DFT results

* L12 NbRu3, +2.4% [110] uniaxial strain: r2SCAN DOS within ~0.2 eV of EF 1.100 states/eV per atom, average vF 4.821 10⁵ m/s, uniaxial stress (tension positive) 7.595 GPa
* TiW2Mn [P4/nmm], +2.4% isotropic strain within the (001) plane: MGGAC DOS within ~0.2 eV of EF 0.519 states/eV per atom